DFT results

Compound, Space group, System, Method, Remark, Substitution energy [eV]
Zn2La2AsSbO2, P4mm, "Cd substitutional on Zn, site fraction 1/8", optB88-vdW, doubtful: it includes the strain energy of another functional's geometry, 0.22
rhombohedral perovskite AlBiO3, -, "Zr substitutional on Al, site fraction 1/8", r2SCAN meta-GGA, -, 0.82
Ge2Si, Pmm2, "P substitutional on Si (site 1 of 4), site fraction 1/16", r2SCAN+rVV10, doubtful, 0.54
MnAl12, Im-3, "Li substituting for Mn, 1 in 4", HSE06 hybrid DFT, doubtful: it includes the strain energy of another functional's geometry, 0.30
RuMn4W, F-43m, "Hf substitutional on W, site fraction 1/4", DFT (PBEsol), -, -0.33
KTlI2, R-3m, "Cd substituting for Tl, 1 in 7", r2SCAN meta-GGA, -, 1.49
Pt2B, P63/mmc, "Ag substitutional on Pt, site fraction 1/16", MACE-MPA-0 (machine-learned potential), -, 0.52
Mn5Si3-type Zr5Si3, P63/mcm, "Mo substituting for Zr (8-fold site), 1 in 20", r2SCAN meta-GGA, -, 0.55
InMgSiN3, Cc, "Al substitutional on Si, site fraction 1/8", r2SCAN meta-GGA, -, 2.09
NbAu2, P6/mmm, "Li substituting for Nb, 1 in 9", HSE06 hybrid DFT, doubtful, 0.05
Ta2Si, I4/mcm, "Pb substituting for Si, 1 in 8", r2SCAN+rVV10+SOC, -, 4.61
Sb2S3, P-1, "Ge substitutional on Sb (site 3 of 4), site fraction 1/16", r2SCAN+D3(BJ), "doubtful: a missing or small moment may come from starting with too little spin, or none", 0.99
CuAg2SbSe4, I-42m, "Li substitutional on Ag, site fraction 1/8", BEEF-vdW, -, -1.83
Hf2Sb, I4/mmm, "Si substitutional on Sb, site fraction 1/16", DFT (PBEsol), -, 0.13
AlGa2In3Sb6, P-4m2, "Sn substitutional on Ga, site fraction 1/4", DFT (PBEsol), doubtful, 0.63
CrVO4-type TlPO4, -, "Sn substitutional on Tl, site fraction 1/6", DFT (PBEsol), -, -2.14